DFT results

1. Sc<sub>2</sub>SbS (R-3m, No. 166): HSE06 calculated E<sub>gap</sub> 0.00 eV